Computed values

- gas-phase oxidative addition of H₂ to MoI₄ to form MoH₂I₄: CCSD(T)//ωB97X-D3(BJ) (remark: the same calculation in ωB97M-V missed its lab check on transition metals' reaction enthalpies) H(products) − H(reactants) at 298 K 89.7 kJ/mol
- gas-phase reaction Ru(acac)2(CO) + SiH3NHSiH3 → RuH(N(SiH3)2)(acac)2(CO), second reactant: a molecular model of an imide bridge; surface modeled: silicon nitride; acac: acetylacetonate: PW6B95-D3(BJ)//ωB97X-D3(BJ) (remark: not checked against measurements; a species has a lower, rearranged form; the path may end in a higher isomer of the product) H(products) − H(reactants) at 298 K 97.6 kJ/mol
- the gas-phase protolysis SiH(CH3)2(OH) + H2O → SiH(CH3)(OH)2 + CH4: PBE0-D3(BJ)//ωB97X-D3(BJ) H(products) − H(reactants) at 298 K -106.3 kJ/mol
- gas-phase reaction SiH₂Cl₂ + HBr → SiHBrCl₂ + H₂: PBE0-D3(BJ)//ωB97X-D3(BJ) H(products) − H(reactants) at 298 K -76.0 kJ/mol
- the gas-phase reaction MoH2Cp2 + Si(OCH3)(OSiH3)3 → MoH(CH3O)Cp2 + SiH(OSiH3)3, second reactant: a molecular model of a methoxy group; surface modeled: silica: PW6B95-D3(BJ)//ωB97X-D3(BJ) (remark: not checked against measurements) H(products) − H(reactants) at 298 K 132.2 kJ/mol
- gas-phase reaction VCl₄ + HCOOH → V(HCOO)Cl₃ + HCl: PW6B95-D3(BJ)//ωB97X-D3(BJ) (remark: the same calculation in ωB97M-V missed its lab check on transition metals' reaction enthalpies) H(products) − H(reactants) at 298 K 21.6 kJ/mol
- gas-phase ligand-exchange reaction SiHCl₃ + Ga(CH₃)₃ → SiHCl₂CH₃ + Ga(CH₃)₂Cl: PW6B95-D3(BJ)//ωB97X-D3(BJ) (remark: not checked against measurements) H(products) − H(reactants) at 298 K -72.8 kJ/mol
- gas-phase reaction CH3CH2N(CH3)CH3 → N(CH3)2 + C2H5: ωB97M-V//PBE0-D3(BJ) 298 K enthalpy of reaction 323.8 kJ/mol